First-principles data

BEEF-vdW on rev-vdW-DF2 geometries predicts that an ordered monolayer of the phosphonic acid C18H39O3P (R-PO(OH)2 → RPO3H* + H*, R = octadecyl, H* on a surface anion) on bare rutile SnO2(110) (3.11 molecules per nm², 2 per cell) (remark: this kind of calculation missed its lab check; sensitive to the slab's thickness; such changes were mostly too negative; a proton has passed between the heads, so the equation gives their average form) has a work function shift ΔΦ on coating (vacuum-level step, excluding band bending) of -1.43 eV.
optB88-vdW on rev-vdW-DF2 geometries predicts that an ordered monolayer of the carboxylic acid C19H38O2 (R-COOH → RCOO* + H*, R = octadecyl, H* on a surface anion) on bare monoclinic HfO2(-111) (2.29 molecules per nm², 1 per cell) (remark: this kind of calculation missed its lab check; such changes were mostly too negative) has a work function shift ΔΦ on coating (vacuum-level step, excluding band bending) of -1.43 eV.